First-principles data

DFT-r2SCAN predicts that Sr2MgPbTe4 (P2/m) has a mean distance from the Mg site to its 6 nearest neighbours of 3.110 Å. DFT-r2SCAN gives ordered MgS0.25Se0.5Te0.25 (C2/m) a mean distance from the Mg site to its 6 nearest neighbours of 2.773 Å. DFT-HSE06 predicts that Mg5CdS6 (C2/m) has a mean distance from the Mg site to its 6 nearest neighbours of 2.611 Å.